Crystal; Functional; Result
P63/mmc ScAl3C3(10-10) on Fm-3m Li2O(111); r²SCAN+rVV10; "work of separation per unit area 0.969 J m⁻²; shortest distance across the interface 1.86 Å; dipole potential step across the interface 2.38 eV"
tetragonal HgCdTe2(001) [zincblende (100)] deposited on rhombohedral AgScO2(01-12); r²SCAN+rVV10; "work of separation per unit area 0.500 J m⁻²; shortest distance across the interface 2.47 Å; dipole potential step across the interface 0.242 eV"
Im-3m V(110) on Pm-3m SrMg(110); r²SCAN+rVV10; "work of separation per unit area 2.23 J m⁻²; shortest distance across the interface 2.95 Å; ΔΦ (V relative to SrMg) 2.09 eV"
Pnnm CaBr2(010) on Pm-3m K3AuO(110); r²SCAN+rVV10; "work of separation per unit area 0.134 J m⁻²; shortest distance across the interface 3.36 Å; dipole potential step across the interface 0.942 eV"